Computed values

Compound; Space group; Case; Functional; Remark; Result
rutile SnO2; P4_2/mnm; N dopant on an O site, total spin moment of 1 μB in the +4 charge state and 2 μB in the +3 charge state, with a metastable structure in the +3 charge state; HISS; "it has rearranged away from the named sites; the same atoms are lower as another defect; one charge is never the lowest (negative U); such values missed their lab check"; "relaxation energy (charge +4, from the geometry of charge +3) 1.20 eV; Huang Rhys factor (charge +4, from the geometry of charge +3) 40; effective phonon energy (charge +4, along the +4/+3 configuration coordinate) 25 meV; effective phonon energy (charge +3, along the +4/+3 configuration coordinate) 24 meV; emission width at 0 K (hole capture at charge +3) 0.52 eV"
α-Al2O3; R-3c; Pt dopant on an Al site, total spin moment of 1 μB in the +2 charge state and 0 μB in the +1 charge state; HSE06; "from an extrapolated curve; such values missed their lab check"; "relaxation energy (charge +2, from the geometry of charge +1) 0.84 eV; Huang Rhys factor (charge +2, from the geometry of charge +1) 11"
tetragonal ZrSiO4; I4_1/amd; Zr-site vacancy, total spin moment of 1 μB in the +1 charge state and 0 μB in the 0 charge state; HISS; such values missed their lab check; "relaxation energy (charge +1, from the geometry of charge 0) 1.63 eV; Huang Rhys factor (charge +1, from the geometry of charge 0) 32; effective phonon energy (charge +1, along the +1/0 configuration coordinate) 45 meV; relaxation energy (charge 0, from the geometry of charge +1) 1.68 eV; Huang Rhys factor (charge 0, from the geometry of charge +1) 29; effective phonon energy (charge 0, along the +1/0 configuration coordinate) 54 meV"
wurtzite GaN; -; complex of a Sc dopant on a Ga site and a F interstitial, total spin moment of 1 μB in the 0 charge state and 0 μB in the -1 charge state; HISS; "one charge is never the lowest (negative U); from an extrapolated curve; such values missed their lab check"; relaxation energy (charge 0, from the geometry of charge -1) 1.24 eV
3C-SiC; F-43m; Ag dopant on a Si site, total spin moment of 2 μB in the +1 charge state and 3 μB in the 0 charge state; r2SCAN; such values missed their lab check; "relaxation energy (charge +1, from the geometry of charge 0) 0.15 eV; Huang Rhys factor (charge +1, from the geometry of charge 0) 1.8; effective phonon energy (charge +1, along the +1/0 configuration coordinate) 56 meV; relaxation energy (charge 0, from the geometry of charge +1) 0.17 eV; Huang Rhys factor (charge 0, from the geometry of charge +1) 2.2; effective phonon energy (charge 0, along the +1/0 configuration coordinate) 60 meV"
ZB InP; -; As dopant on an In site, total spin moment of 1 μB in the +1 charge state and 0 μB in the 0 charge state; HSE06; such values missed their lab check; "relaxation energy (charge +1, from the geometry of charge 0) 0.18 eV; Huang Rhys factor (charge +1, from the geometry of charge 0) 7.9; effective phonon energy (charge +1, along the +1/0 configuration coordinate) 22 meV; relaxation energy (charge 0, from the geometry of charge +1) 0.19 eV; Huang Rhys factor (charge 0, from the geometry of charge +1) 8.1; effective phonon energy (charge 0, along the +1/0 configuration coordinate) 22 meV"
ZrHfO4; Pc; complex of a W dopant on a Hf site and a H interstitial, total spin moment of 1 μB in the +2 charge state and 2 μB in the +1 charge state, with a metastable structure in the +1 charge state; DD-r2SCAN; "the pair isn't bound at some charges; such values missed their lab check"; "relaxation energy (charge +2, from the geometry of charge +1) 0.97 eV; Huang Rhys factor (charge +2, from the geometry of charge +1) 18; effective phonon energy (charge +2, along the +2/+1 configuration coordinate) 48 meV; relaxation energy (charge +1, from the geometry of charge +2) 0.98 eV; Huang Rhys factor (charge +1, from the geometry of charge +2) 18; effective phonon energy (charge +1, along the +2/+1 configuration coordinate) 47 meV"
baddeleyite-type HfO2; -; complex of a Sr dopant on a Hf site and an O-site vacancy, on O bonded to 3 Hf at 2.08 Å on average, magnetization 1 μB per cell at charge +1 and 0 μB per cell at charge 0; HSE06; "one charge is never the lowest (negative U); from an extrapolated curve; such values missed their lab check"; "relaxation energy (charge +1, from the geometry of charge 0) 1.15 eV; Huang Rhys factor (charge +1, from the geometry of charge 0) 33"
hexagonal La2O3; P-3m1; Ti on La's site, net spin 1 μB at charge 0 and 0 μB at charge -1, in a metastable form at charge 0; HSE06; "the spin is unsure; a lower electronic state was found; such values missed their lab check"; "relaxation energy (charge 0, from the geometry of charge -1) 1.13 eV; relaxation energy (charge -1, from the geometry of charge 0) 1.46 eV"
cubic Y2O3; Ia-3; Ni on Y's site, on the Y site with 6 O neighbours at a mean 2.28 Å, net spin 1 μB at charge 0 and 2 μB at charge -1; r2SCAN; such values missed their lab check; "relaxation energy (charge 0, from the geometry of charge -1) 1.00 eV; Huang Rhys factor (charge 0, from the geometry of charge -1) 23; effective phonon energy (charge 0, along the 0/-1 configuration coordinate) 38 meV; relaxation energy (charge -1, from the geometry of charge 0) 1.27 eV; Huang Rhys factor (charge -1, from the geometry of charge 0) 33; effective phonon energy (charge -1, along the 0/-1 configuration coordinate) 34 meV"
InGaZnO4; P2/m; Si on Ga's site next to a vacancy of Ga, with its cations ordered, net spin 1 μB at charge +1 and 0 μB at charge 0; r2SCAN; "one charge is never the lowest (negative U); the spin is unsure; such values missed their lab check"; "relaxation energy (charge +1, from the geometry of charge 0) 0.76 eV; Huang Rhys factor (charge +1, from the geometry of charge 0) 31; effective phonon energy (charge +1, along the +1/0 configuration coordinate) 18 meV; relaxation energy (charge 0, from the geometry of charge +1) 1.34 eV; Huang Rhys factor (charge 0, from the geometry of charge +1) 58; effective phonon energy (charge 0, along the +1/0 configuration coordinate) 20 meV"
cubic BAs; F-43m; Sb on B's site, net spin 1 μB at charge +1 and 0 μB at charge 0; HISS; such values missed their lab check; "relaxation energy (charge +1, from the geometry of charge 0) 0.30 eV; Huang Rhys factor (charge +1, from the geometry of charge 0) 28; effective phonon energy (charge +1, along the +1/0 configuration coordinate) 11 meV; relaxation energy (charge 0, from the geometry of charge +1) 0.18 eV; Huang Rhys factor (charge 0, from the geometry of charge +1) 13; effective phonon energy (charge 0, along the +1/0 configuration coordinate) 14 meV"
m-ZrO2; -; C dopant on an O site, O site with 3 Zr ligands, mean bond length 2.09 Å, net spin moment 1 μB when the charge is +5 and 0 μB when it is +4, metastable geometry at charge +4; HISS; "it has rearranged away from the named sites; one charge is never the lowest (negative U); such values missed their lab check"; "relaxation energy (charge +5, from the geometry of charge +4) 1.87 eV; Huang Rhys factor (charge +5, from the geometry of charge +4) 56; effective phonon energy (charge +5, along the +5/+4 configuration coordinate) 30 meV; relaxation energy (charge +4, from the geometry of charge +5) 1.90 eV; Huang Rhys factor (charge +4, from the geometry of charge +5) 40; effective phonon energy (charge +4, along the +5/+4 configuration coordinate) 44 meV"
wurtzite ZnO; P63mc; As on Zn's site, net spin 1 μB at charge +2 and 0 μB at charge +1; r2SCAN; "one charge is never the lowest (negative U); from an extrapolated curve; such values missed their lab check"; "relaxation energy (charge +2, from the geometry of charge +1) 1.13 eV; relaxation energy (charge +1, from the geometry of charge +2) 1.04 eV"
wurtzite AlN; P63mc; P on N's site, net spin 0 μB at charge +4 and 1 μB at charge +3; r2SCAN; "it has rearranged away from the named sites; the same atoms are lower as another defect; an unsure charge correction; one charge would lose its carrier to a band; from an extrapolated curve; such values missed their lab check"; relaxation energy (charge +4, from the geometry of charge +3) 0.91 eV
β-Ga2O3; -; Pd dopant on a Ga site, on Ga bonded to 6 O at 2.00 Å on average, magnetization 1 μB per cell at charge 0 and 2 μB per cell at charge -1; DD-r2SCAN; such values missed their lab check; "relaxation energy (charge 0, from the geometry of charge -1) 1.30 eV; Huang Rhys factor (charge 0, from the geometry of charge -1) 24; effective phonon energy (charge 0, along the 0/-1 configuration coordinate) 49 meV; relaxation energy (charge -1, from the geometry of charge 0) 1.40 eV; Huang Rhys factor (charge -1, from the geometry of charge 0) 29; effective phonon energy (charge -1, along the 0/-1 configuration coordinate) 44 meV"
cubic C; Fd-3m; substitutional Nb, total spin moment of 1 μB in the 0 charge state and 2 μB in the -1 charge state; HISS; such values missed their lab check; "relaxation energy (charge 0, from the geometry of charge -1) 0.05 eV; Huang Rhys factor (charge 0, from the geometry of charge -1) 0.69; effective phonon energy (charge 0, along the 0/-1 configuration coordinate) 76 meV; relaxation energy (charge -1, from the geometry of charge 0) 0.06 eV; Huang Rhys factor (charge -1, from the geometry of charge 0) 0.72; effective phonon energy (charge -1, along the 0/-1 configuration coordinate) 80 meV"
alpha-quartz SiO2; -; complex of a Zr dopant on a Si site and an O-site vacancy, total spin moment of 0 μB in the 0 charge state and 1 μB in the -1 charge state; HSE06; such values missed their lab check; "relaxation energy (charge 0, from the geometry of charge -1) 1.07 eV; Huang Rhys factor (charge 0, from the geometry of charge -1) 24; effective phonon energy (charge 0, along the 0/-1 configuration coordinate) 35 meV; relaxation energy (charge -1, from the geometry of charge 0) 1.04 eV; Huang Rhys factor (charge -1, from the geometry of charge 0) 23; effective phonon energy (charge -1, along the 0/-1 configuration coordinate) 35 meV"
zinc-blende BP; -; Ba dopant on a B site; HSE06; "unreliable, as a larger cell changes the relaxation energy greatly; not checked against measurements"; "relaxation energy (hole capture at charge -1) 0.16 eV; mean phonon energy (hole capture at charge -1) 52 meV"
ZB GaAs; -; complex of a Zn dopant on a Ga site and a Ga-site vacancy, total spin moment of 1 μB in the -1 charge state and 0 μB in the -2 charge state; r2SCAN; "the same atoms are lower as another defect; the spin is unsure; the pair isn't bound at some charges; such values missed their lab check"; relaxation energy (charge -2, from the geometry of charge -1) 0.23 eV
diamond-cubic Ge; Fd-3m; complex of substitutional Ga and substitutional S, total spin moment of 1 μB in the 0 charge state and 0 μB in the -1 charge state; HSE06; "it has rearranged away from the named sites; such values missed their lab check"; "relaxation energy (charge 0, from the geometry of charge -1) 0.62 eV; relaxation energy (charge -1, from the geometry of charge 0) 0.23 eV"
β-Si3N4; P63/m; C on Si's site next to Hf on Si's site, net spin 1 μB at charge -1 and 0 μB at charge -2; DD-r2SCAN; "it has rearranged away from the named sites; such values missed their lab check"; "relaxation energy (charge -1, from the geometry of charge -2) 3.19 eV; relaxation energy (charge -2, from the geometry of charge -1) 1.88 eV"
tetragonal TiSrO3; -; Al dopant on a Ti site, total spin moment of 1 μB in the 0 charge state and 0 μB in the -1 charge state; HISS; "one charge is never the lowest (negative U); depends on the cell's size; may include a distortion of the host itself; from an extrapolated curve; such values missed their lab check"; "relaxation energy (charge 0, from the geometry of charge -1) 1.29 eV; Huang Rhys factor (charge 0, from the geometry of charge -1) 28"
zinc-blende ZnSe; -; H interstitial, total spin moment of 1 μB in the 0 charge state and 0 μB in the -1 charge state; DD-r2SCAN; "one charge is never the lowest (negative U); such values missed their lab check"; "relaxation energy (charge 0, from the geometry of charge -1) 0.89 eV; relaxation energy (charge -1, from the geometry of charge 0) 1.09 eV"
cubic ZnTe; -; H interstitial, total spin moment of 1 μB in the 0 charge state and 0 μB in the -1 charge state; DD-r2SCAN; "one charge is never the lowest (negative U); such values missed their lab check"; relaxation energy (charge -1, from the geometry of charge 0) 1.75 eV
diamond cubic Si; -; complex of substitutional Au and a C interstitial, total spin moment of 2 μB in the +1 charge state and 1 μB in the 0 charge state; r2SCAN; "the same atoms are lower as another defect; the spin is unsure; such values missed their lab check"; "relaxation energy (charge +1, from the geometry of charge 0) 0.07 eV; Huang Rhys factor (charge +1, from the geometry of charge 0) 3.5; effective phonon energy (charge +1, along the +1/0 configuration coordinate) 20 meV; relaxation energy (charge 0, from the geometry of charge +1) 0.08 eV; Huang Rhys factor (charge 0, from the geometry of charge +1) 3.9; effective phonon energy (charge 0, along the +1/0 configuration coordinate) 20 meV"
cubic Cu2O; Pn-3m; N dopant on an O site, total spin moment of 2 μB in the +1 charge state and 1 μB in the 0 charge state; HISS; such values missed their lab check; "relaxation energy (charge +1, from the geometry of charge 0) 0.11 eV; Huang Rhys factor (charge +1, from the geometry of charge 0) 8.6; effective phonon energy (charge +1, along the +1/0 configuration coordinate) 9 meV; relaxation energy (charge 0, from the geometry of charge +1) 0.12 eV; Huang Rhys factor (charge 0, from the geometry of charge +1) 10; effective phonon energy (charge 0, along the +1/0 configuration coordinate) 9 meV"
zinc-blende GaSb; F-43m; Cu on Ga's site, net spin 1 μB at charge -1 and 0 μB at charge -2; DD-r2SCAN; "depends on the cell's size; such values missed their lab check"; "relaxation energy (charge -1, from the geometry of charge -2) 0.03 eV; Huang Rhys factor (charge -1, from the geometry of charge -2) 2.4; effective phonon energy (charge -1, along the -1/-2 configuration coordinate) 11 meV; relaxation energy (charge -2, from the geometry of charge -1) 0.03 eV; Huang Rhys factor (charge -2, from the geometry of charge -1) 2.5; effective phonon energy (charge -2, along the -1/-2 configuration coordinate) 12 meV"
bixbyite In2O3; Ia-3; Na on In's site, on the In site with 6 O neighbours at a mean 2.18 Å, net spin 1 μB at charge -1 and 0 μB at charge -2; r2SCAN; "one charge is never the lowest (negative U); from an extrapolated curve; such values missed their lab check"; "relaxation energy (charge -1, from the geometry of charge -2) 0.29 eV; Huang Rhys factor (charge -1, from the geometry of charge -2) 6.0"
zinc-blende InAs; F-43m; interstitial Mo; HSE06; "a lower state may be missing; a charge may not be stable; unreliable, as a larger cell changes the relaxation energy greatly; this method missed its lab check on levels"; "relaxation energy (hole capture at charge +1) 0.22 eV; mean phonon energy (hole capture at charge +1) 21 meV"